a-InGaZnO (In:Ga:Zn = 4:2:3), Ga atom (with a share of the trapped electrons; neighbours O at 1.84, 1.91 and 2.11 Å; nearest metal Zn at 2.46 Å; 1.49 Å from the defect) at an O vacancy with one H 2.2 Å away (charge -1; as H on metal; the missing O was bonded to 1 In, 1 Ga and 2 Zn; the metals nearest to the vacant site are Zn at 1.4 Å, Ga at 1.5 Å, Zn at 2.0 Å, In at 2.4 Å and Zn at 3.4 Å) | r2SCAN ΔSCF (remark: not checked against measurements; a learned potential made the glass; it may ionize in a larger cell; metals trap two of the electrons, and in HSE06 such forms are almost never as stable as charge +1; without the cell's charged background, about 0.2 eV higher per unit of positive charge) | Ga 2p XPS binding energy shift vs. the mean over Ga atoms in the defect-free film: -0.58 eV
Al$_2$O$_3$ on InGaZnO$_4$ (both amorphous), Ga atom (bonded to 3 O at 1.77 to 1.86 Å and 1 N at 2.10 Å; bonded to the added N; 4.2 Å into the amorphous InGaZnO4 from the interface) at an O vacancy with added N (charge +5; 3.5 Å into the amorphous InGaZnO4 from the interface) in a stack | HSE06 ΔSCF (remark: atoms' shifts narrowly missed their lab check; one small model of the interface; includes a wider rearrangement of the stack; an unsure alignment; atoms move off their sites; the defect has rebonded away from its first site) | Ga 2p core-level shift relative to the same atom in the defect-free structure: 1.16 eV
a-InGaZnO (In:Ga:Zn = 2:3:1), Ga atom (with a share of the trapped electrons; neighbours O at 1.88, 1.88 and 1.91 Å; nearest metal In at 2.58 Å; 3.11 Å from the defect) at an O vacancy holding one H (charge -1; as H on metal; the missing O was bonded to 3 In; nearest metals In at 1.8 Å, In at 2.3 Å, In at 2.5 Å, Zn at 2.9 Å and Ga at 3.0 Å) | r2SCAN ΔSCF (remark: not checked against measurements; a learned potential made the glass; metals trap two of the electrons, and in HSE06 such forms are almost never as stable as charge +1; without the cell's charged background, about 0.2 eV higher per unit of positive charge) | Ga 2p XPS binding energy shift vs. the mean over Ga atoms in the defect-free film: -0.41 eV
amorphous In-Ga-O with In:Ga = 1:2, Ga atom (neighbours O at 1.84, 1.90 and 1.94 Å; H at 1.53 Å; nearest metal Ga at 3.02 Å; 1.53 Å from the defect) at an O vacancy holding one H (charge -1; as H on metal; the missing O was bonded to 3 Ga; nearest metals Ga at 1.6 Å, In at 2.2 Å, Ga at 2.3 Å, Ga at 2.9 Å and Ga at 3.4 Å) | LAK ΔSCF on r2SCAN geometries (remark: not checked against measurements; a learned potential made the glass; metals trap two of the electrons, and in HSE06 such forms are almost never as stable as charge +1; without the cell's charged background, about 0.2 eV higher per unit of positive charge) | Ga 2p XPS binding energy shift vs. the mean over Ga atoms in the defect-free film: -0.35 eV
amorphous In-Ga-O with In:Ga = 1:1, Ga atom (with a share of the trapped electrons; neighbours O at 1.86, 1.87 and 1.91 Å; nearest metal In at 2.60 Å; 4.75 Å from the defect) at interstitial H (charge -1; as a hydroxyl; nearest metals In at 2.4 Å, Ga at 2.6 Å, In at 2.8 Å, Ga at 3.1 Å and Ga at 3.3 Å) | r2SCAN ΔSCF (remark: not checked against measurements; a learned potential made the glass; metals trap two of the electrons, and in HSE06 such forms are almost never as stable as charge +1; without the cell's charged background, about 0.2 eV higher per unit of positive charge) | Ga 2p XPS binding energy shift vs. the mean over Ga atoms in the defect-free film: -0.38 eV
amorphous Ga$_2$O$_3$, Ga atom (neighbours O at 1.85, 1.87, 2.00 and 2.30 Å; H at 1.58 Å; nearest metal Ga at 3.00 Å; 1.58 Å from the defect) at an O vacancy holding two H (charge 0; as two H on metals; the missing O was bonded to 3 Ga; nearest metals Ga at 1.8 Å, Ga at 1.9 Å, Ga at 2.0 Å, Ga at 2.8 Å and Ga at 3.2 Å) | LAK ΔSCF on r2SCAN geometries (remark: not checked against measurements; a learned potential made the glass) | Ga 2p XPS binding energy shift vs. the mean over Ga atoms in the defect-free film: -0.15 eV
HfO$_2$ on InGaZn$_4$O$_7$ (both amorphous), Ga atom (bonded to 3 O at 1.86 to 1.92 Å and 1 N at 1.87 Å; bonded to the added N; 0.6 Å into the amorphous InGaZn4O7 from the interface) at an O vacancy with added N (charge -1; 0.9 Å into the amorphous InGaZn4O7 from the interface) in a stack | r2SCAN ΔSCF on HSE06 geometries (remark: atoms' shifts narrowly missed their lab check; one small model of the interface) | Ga 2p core-level shift relative to the same atom in the defect-free structure: -0.47 eV
amorphous In-Ga-Zn oxide (In:Ga:Zn = 1:4:1), Ga atom (neighbours O at 1.79, 1.81 and 1.86 Å; H at 1.71 Å; nearest metal Zn at 3.05 Å; 1.71 Å from the defect) at an O vacancy holding one H (charge +1; as H on metal; the missing O was bonded to 1 In, 1 Ga and 1 Zn; nearest metals Ga at 1.9 Å, In at 2.1 Å, Zn at 2.2 Å, Ga at 3.5 Å and Zn at 3.6 Å) | HSE06 ΔSCF on r2SCAN geometries (remark: not checked against measurements; a learned potential made the glass; without the cell's charged background, about 0.2 eV higher per unit of positive charge) | Ga 2p XPS binding energy shift vs. the mean over Ga atoms in the defect-free film: 0.10 eV
amorphous Ga-Zn oxide (Ga:Zn = 5:1), Ga atom (with a share of the trapped electrons; neighbours O at 1.90, 1.91, 1.97 and 2.34 Å; nearest metal Ga at 2.65 Å; 1.53 Å from the defect) at an O vacancy (charge 0; the missing O was bonded to 3 Ga; nearest metals Ga at 1.5 Å, Ga at 1.6 Å, Ga at 2.2 Å, Ga at 3.1 Å and Zn at 3.5 Å) | LAK ΔSCF on r2SCAN geometries (remark: not checked against measurements; a learned potential made the glass) | Ga 2p XPS binding energy shift vs. the mean over Ga atoms in the defect-free film: -0.26 eV
Al$_{0.25}$Ga$_{0.75}$N grown pseudomorphically on GaN(0001), Ga atom (bonded to 1 H at 1.84 Å and 4 N at 1.98 to 2.04 Å; bonded to the added H; 4.2 Å into the Al0.25Ga0.75N from the interface at the Ga face (0001) of GaN) at interstitial H (charge -1; 4.8 Å into the Al0.25Ga0.75N from the interface at the Ga face (0001) of GaN) in a stack | PBEsol ΔSCF on HSE06 geometries (remark: atoms' shifts narrowly missed their lab check; one small model of the interface; the alloy is an ordered stand-in; includes this model's interface dipole) | Ga 2p XPS peak shift towards higher binding energy from the mean peak position inside defect-free GaN: -0.55 eV | initial-state component of the Ga 2p binding-energy shift, referenced to the average peak position inside the pristine GaN: -0.58 eV | final-state shift ΔE$_{fin}$(Ga 2p) relative to the defect-free GaN interior mean: 0.03 eV
HfO$_2$ on InGa$_3$Zn$_2$O$_8$ (both amorphous), Ga atom (bonded to 2 O at 1.83 to 1.85 Å and 2 N at 1.87 to 1.99 Å; bonded to the added N; 1.0 Å into the amorphous InGa3Zn2O8 from the interface) at an O vacancy with 2 N in place of 2 O beside it (charge 0; 0.2 Å into the amorphous InGa3Zn2O8 from the interface) in a stack | HSE06 ΔSCF (remark: atoms' shifts narrowly missed their lab check; one small model of the interface; includes a wider rearrangement of the stack; atoms move off their sites) | Ga 2p XPS peak shift toward higher binding energy from the average position inside the amorphous InGa$_3$Zn$_2$O$_8$ before the defect is introduced: -1.19 eV
zinc-blende GaAs (space group F-43m), Os on Ga's site, charge +1, atom: Ga with 4 As at 2.44 to 2.50 Å, 4.0 Å from the defect | r2SCAN ΔSCF (remark: such values missed their lab check, which had only other elements; one k-point can split like atoms by about 0.3 eV) | change in gallium 2p binding energy from its perfect-crystal value: 0.15 eV | initial-state Ga 2p binding-energy shift with respect to the pristine crystal: 0.21 eV | final-state contribution to the Ga 2p core-level shift relative to the perfect crystal: -0.06 eV